DFT results

Calculations on ordered Zn0.5Cd1.5TaN3 [C2/m] with vdW-DF-C09 (remark: doubtful: it includes the strain energy of another functional's geometry) yield a formation energy per atom of -0.62 eV/atom.
Calculations on Si4As3NO2 [P1] with SevenNet-0 (machine-learned potential) yield a formation energy per atom of -0.78 eV/atom.
Calculations on HfSe2 [Pca21] with PBEsol yield a formation energy per atom of -1.18 eV/atom.
With LDA, we obtain for TaPt8 [I4/mmm] (remark: doubtful: it includes the strain energy of another functional's geometry) a formation energy per atom of -0.41 eV/atom.
With PET-OMAD-S (machine-learned potential), we obtain for ordered Zn0.75Hg0.25Se0.5Te0.5 [Cm] a formation energy per atom of -0.42 eV/atom.
With PET-OMAD-S (machine-learned potential), we obtain for BaCa4Zn [P4/mmm] a formation energy per atom of -0.05 eV/atom.
Calculations on Ti3Se [I-4] with r²SCAN+SOC yield a formation energy per atom of -0.72 eV/atom.
Calculations on LaY3AgAu [I4/mmm] with MACE-MPA-0 (machine-learned potential) yield a formation energy per atom of -0.39 eV/atom.
With PBEsol, we obtain for Ti2Pt2InBi [I-42d] a formation energy per atom of -0.62 eV/atom.
Calculations on Sc4AgZn2Al [R-3m] with PBEsol yield a formation energy per atom of -0.38 eV/atom.
Calculations on Ca2Pd2Bi [P4/mbm] with rev-vdW-DF2 (remark: doubtful: it includes the strain energy of another functional's geometry) yield a formation energy per atom of -0.70 eV/atom.
With SevenNet-l3i5 (machine-learned potential), we obtain for ullmannite-type IrSbSe a formation energy per atom of -0.45 eV/atom.
Calculations on PtCu5Zn6 [Immm] with MACE-MPA-0 (machine-learned potential) yield a formation energy per atom of -0.18 eV/atom.
With r2SCAN, we obtain for Sc4FeCoSi2Ge2 [Cm] a formation energy per atom of -0.78 eV/atom.
Calculations on Zn2SnPbAs2Sb2 [C2] with r2SCAN yield a formation energy per atom of -0.11 eV/atom.
Calculations on AuCu4Mg4 [I4/mmm] with SevenNet-l3i5 (machine-learned potential) yield a formation energy per atom of -0.15 eV/atom.
With MS0, we obtain for ZnCuMo2O8 [P-1] (remark: doubtful: it includes the strain energy of another functional's geometry) a formation energy per atom of -1.72 eV/atom.
With r2SCAN, we obtain for Ti4MnSe8 [F-43m] a formation energy per atom of -1.26 eV/atom.
With r2SCAN, we obtain for CsAg2Cl3 [Cmcm] a formation energy per atom of -1.16 eV/atom.
With PBEsol, we obtain for LaSe2 [P21/c] a formation energy per atom of -1.79 eV/atom.
Calculations on NbCr [Pm-3m] with rVV10 yield a formation energy per atom of 0.04 eV/atom.
Calculations on WSb2S [C2/m] with r²SCAN+SOC (remark: doubtful: it includes the strain energy of another functional's geometry) yield a formation energy per atom of -0.28 eV/atom.
Calculations on ordered Ga0.625Al0.375Se0.625S0.375 [P3m1] with r²SCAN+D3(BJ) yield a formation energy per atom of -0.79 eV/atom.
With r2SCAN, we obtain for RuOsTe4 [P2/m] a formation energy per atom of -0.27 eV/atom.
Calculations on WIr3 [Pmmn] with HSE06 (remark: doubtful: it includes the strain energy of another functional's geometry) yield a formation energy per atom of -0.39 eV/atom.
Calculations on Sr5CaZn6 [Cmmm] with r²SCAN+SOC yield a formation energy per atom of -0.17 eV/atom.
With SevenNet-0 (machine-learned potential), we obtain for CsCuAs [C2/m] a formation energy per atom of -0.31 eV/atom.
Calculations on CaMgAg5 [I-4m2] with r2SCAN yield a formation energy per atom of -0.20 eV/atom.
With HSE06, we obtain for CaMg11Pd [C2/m] a formation energy per atom of -0.16 eV/atom.
With PET-OMat-S (machine-learned potential), we obtain for Ti3Ir2Pd [P4/mmm] a formation energy per atom of -0.76 eV/atom.
With MACE-MPA-0 (machine-learned potential), we obtain for Ag2CuAl2 [R-3m] a formation energy per atom of -0.07 eV/atom.
Calculations on La2SnSe5 [Pbam] with r²SCAN-L (remark: doubtful: it includes the strain energy of another functional's geometry) yield a formation energy per atom of -1.58 eV/atom.